First-principles data

Crystal & Case & Method & Remark & q(E_F = E_VBM), a-ZrO2 [e] & Equilibrium charge state at E_F = E_C in a-ZrO2 [e] \\
\hline
an O vacancy with added 2 H near the interface of amorphous ZrO2 on amorphous Al2O3 & 0.1 Å into the amorphous Al2O3 from interface 1 & DFT (r2SCAN) & one site in one model; shallow levels aren't counted; the passivant doesn't stay bonded at the defect; the defect moves or rebonds away from this site; its depth differs with its charge & 4 & 0.00 \\